Simulation summary

Formula  Symmetry  System  Functional  Remark  Result
pristine Mo(110) slab  -  band of the antisymmetric deformation of CH3 bonded to three Mo (2 modes per cell) at the reacting site after the step AlMe3 → AlMe2* + Me*, 1.1 nm² per periodic cell  DFT (PBEsol)  such values missed their lab check in r2SCAN+rVV10; the product may have lower forms  intensity-weighted mean harmonic frequency 1235 cm⁻¹
pristine Si(100) in the p(2×2) asymmetric-dimer structure  -  band of the bend of CH bonded to two C and Hf (mixed with the C-C stretch of CH bonded to two C and Hf; antisymmetric deformation of CH3 bonded to N; the highest in wavenumber of 6 such; 2 modes per cell) at the reacting site after the step HfCp(NMe2)3 → Hf(C5H5)(NMe2)2* + NMe2*, 1.2 nm² per periodic cell  rev-vdW-DF2  the product may have lower forms  intensity-weighted mean harmonic frequency 1429 cm⁻¹
hydroxyl-terminated monoclinic HfO₂(-111) with 2.3 terminal and 2.3 bridged OH per nm²  -  band of the Hf-O stretch of O bonded to two Hf and Ru (the lower in wavenumber of 2 such; one mode per cell) at the reacting site after the step O-H* + RuCp2 → O-Ru(C5H5)* + CpH, 1.3 nm² per periodic cell  DFT (PBEsol)  such values missed their lab check in r2SCAN+rVV10; the product may have lower forms; less sure, as it couples to atoms that were held  wave number (harmonic) 502 cm⁻¹
α-cristobalite SiO2(101) with 4.9 single silanols per nm²  -  band of the O-H stretch of weakly hydrogen-bonded OH bonded to Si (the higher in wavenumber of 2 such; 2 modes per cell) at the reacting site before the step Mo(CO)6 → Mo(CO)5* + CO, 1.6 nm² cell  r2SCAN+rVV10  such values missed their lab check in r2SCAN+rVV10  intensity-weighted mean harmonic frequency 3773 cm⁻¹; harmonic frequency with H replaced by D 2748 cm⁻¹
α-Al₂O₃(0001) (hydroxylated, bridging OH: 15.3 nm⁻²)  -  loss peak (mostly the antisymmetric C-H stretch of CH3 bonded to Si) in the infrared difference spectrum (after less before, reacting groups only, field normal to the surface, 20 cm-1 line width) of the step O-SiMe3* + ZnEt2 → O-ZnEt* + SiMe3Et (earlier: SiMe3(NMe2) binds at O-H and loses NMe2 as HNMe2), 1.4 nm² per periodic cell  r2SCAN+rVV10  such values missed their lab check in r2SCAN+rVV10; the product may have lower forms  wave number (harmonic) 3081 cm⁻¹
wurtzite AlN  -  Hf_{Al}–Hᵢ, charge 0, Cs symmetry, local vibrational mode: the 2nd highest of 3  r2SCAN meta-GGA  -  wave number within the harmonic approximation 1483 cm⁻¹; harmonic wavenumber with deuterium substituted for the hydrogen atom of the defect 1073 cm⁻¹
cubic O₃Y₂  Ia-3  Zr_{Y}–Oᵢ, charge -1, C1 symmetry, local vibrational mode: the highest of 3, mainly a stretch of Zr-O  r2SCAN meta-GGA  its lab check passed, but had no case like this  wave number within the harmonic approximation 677 cm⁻¹; harmonic vibrational frequency with ¹⁸O substituted for ¹⁶O at the defect O atom 665 cm⁻¹
amorphous InGaZnO₄ with 6.9 OH/nm²  -  band of the symmetric C-H stretch of CH2 bonded to C and Zn (one mode per cell) at the reacting site after the step O-H* + ZnEt2 → O-ZnEt* + C2H6, 1.2 nm² per periodic cell  rev-vdW-DF2  such values missed their lab check in r2SCAN+rVV10; one small patch, and a learned potential made the glass; the product may have lower forms  wave number (harmonic) 2943 cm⁻¹